Simulation summary

La₂RuFeSi₂ (space group P-4m2, No. 115) by TPSS → electronic DOS in a window of about ±0.2 eV centered on the Fermi energy 0.803 states/eV per atom
FeGa₂Te₄ (space group P-42m, No. 111), (001) in-plane biaxial strain of +3% by r2SCAN (remark: not the ground state) → electronic DOS in a window of about ±0.2 eV centered on the Fermi energy 0.044 states/eV per atom, degree of spin polarisation around E_F -33.73 %, maximum site-projected spin moment 3.259 μ_B
LiAg₂Al (space group Fm-3m, No. 225), in the LiAg₂In lattice by PBEsol+SOC → electronic DOS in a window of about ±0.2 eV centered on the Fermi energy 0.293 states/eV per atom, average Fermi velocity 11.58 10⁵ m/s
TiWNS (space group P-6m2, No. 187) by LDA → electronic DOS in a window of about ±0.2 eV centered on the Fermi energy 0.566 states/eV per atom
VC (space group Fm-3m, No. 225), in the TiC lattice by PBEsol → electronic DOS in a window of about ±0.2 eV centered on the Fermi energy 0.653 states/eV per atom, average Fermi velocity 4.171 10⁵ m/s
PdCoNi2 (space group F-43m) by revPBE → electronic DOS in a window of about ±0.2 eV centered on the Fermi energy 1.211 states/eV per atom, average Fermi velocity 2.391 10⁵ m/s, degree of spin polarisation around E_F -75.69 %, maximum site-projected spin moment 2.050 μ_B
MnFePtNi (space group Pmmm, No. 47) by WC (remark: not the ground state) → electronic DOS in a window of about ±0.2 eV centered on the Fermi energy 1.109 states/eV per atom, average Fermi velocity 2.955 10⁵ m/s, degree of spin polarisation around E_F 29.98 %, maximum site-projected spin moment 2.511 μ_B
TiNbO4 (space group I-4m2) by LDA → electronic DOS in a window of about ±0.2 eV centered on the Fermi energy 0.638 states/eV per atom